Calculated properties

amorphous In-Ga-Zn-O (In:Ga:Zn = 3:2:1), O atom (bonded to 2 In and 1 Ga; 3.61 Å from the defect) at an O vacancy (charge +2; the missing O was bonded to 3 In; nearest metals In at 2.0 Å, In at 2.3 Å, In at 2.4 Å, Ga at 3.1 Å and Ga at 3.4 Å) / r²SCAN (remark: not checked against measurements; a learned potential made the glass; without the cell's charged background, about 0.2 eV higher per unit of positive charge; with the core hole its sign may differ) / initial-state chemical shift of the O 1s binding energy from its mean in the defect-free film: -0.41 eV / change in the atom's initial-state O 1s binding energy on introducing the defect: -0.01 eV
bare Mo(110), band of the antisymmetric C-H stretch of CH3 bonded to Ga (2 modes per cell) at the reacting site after the step GaMe3 → GaMe2* + Me*, 1.1 nm² cell / rev-vdW-DF2 (remark: such values missed their lab check in r2SCAN+rVV10; the product may have lower forms) / mean harmonic wavenumber weighted by IR intensity: 3046 cm⁻¹
MFM capacitor at V = 0 (film: Pca21 ZrO$_{2}$ (001), both electrodes: TiN (111) with Ti termination), 8 cation planes thick, rock-salt TiN strained to fit the film, abrupt single-domain model, polarization counted from cubic fluorite, with 1/2 F added for each outermost cation at its top interface, polarized away from the top interface, at the interface that the polarization points away from / r2SCAN+rVV10 (remark: not checked against measurements) / maximum height of the film's O atoms above its outermost cation plane: 1.70 Å
reactant complex of the gas-phase ligand exchange WH2Cp2 + Al(N(CH3)2)3 → WH(N(CH3)2)Cp2 + AlH(N(CH3)2)2, multiplicity: singlet / PW6B95-D3(BJ)//ωB97X-D3(BJ) (remark: not checked against measurements) / H$_{rel}$ (298 K, separated reactants as zero): -66.5 kJ mol⁻¹
5-atom magnesium cluster adsorbed on the α-cristobalite SiO$_{2}$(101) surface bearing 2.4 trimethylsiloxy and 2.4 OH groups per nm², lowest-energy flat-lying configuration / r2SCAN+rVV10 (remark: the flat form isn't level) / minimum Mg–Mg distance within the cluster: 3.22 Å / shortest bond length to surface H: 2.93 Å / net Bader charge of the cluster: 0.18 e / net Hirshfeld spin moment of the cluster: 0.0 μ_B / E$_{adh}$, frozen free-cluster reference (positive = bound): 0.47 eV
reaction Al(Me-amd)Cl* → AlCl* + Me-amd* on Al/Cu-terminated θ-CuAl2(101), Me-amd: N,N'-dimethylacetamidinate / RPBE//rev-vdW-DF2 (remark: this method puts whole depositions too far uphill) / Δ$_{r}$E for separately adsorbed species: 0.15 eV
amorphous oxide of In and Ga in the atomic ratio 1:5, O atom (of a hydroxyl; neighbours Ga at 1.94 Å (which has 5 O), Ga at 2.02 Å (5 O); H at 0.974 Å; 0.97 Å from the defect) at interstitial H (charge +1; as a hydroxyl; nearest metals Ga at 2.4 Å, Ga at 2.5 Å, Ga at 2.9 Å, In at 3.0 Å and Ga at 3.1 Å), spectral broadening 1 eV, measured ZnO peak used as the energy calibration standard / r2SCAN with a full core hole (remark: not checked against measurements; a learned potential made the glass; includes a lasting rearrangement of the glass) / oxygen K-edge photoabsorption cross section at peak 1 of 4: 1.35 Mb / O K-edge absorption cross section at the 2nd of 4 peaks: 1.18 Mb / O K-edge XAS peak height (absolute cross section, 3rd of 4 peaks): 0.70 Mb / maximum cross-section of the 4th of 4 peaks in the O K-edge absorption spectrum: 0.45 Mb
Si vacancy with added H near the interface of SiO2 on Si0.75Ge0.25(001) strained to Si, Si$_{0.75}$Ge$_{0.25}$ side of interface 1, d = 3.5 Å / r²SCAN (remark: one site in one model; shallow levels aren't counted; a nearby site is lower; the defect moves or rebonds away from this site) / stable charge state q at E$_{F}$ = E$_{V}$ (Si$_{0.75}$Ge$_{0.25}$): 0.00 e / q (E$_{F}$ at Si$_{0.75}$Ge$_{0.25}$ CBM): -1 e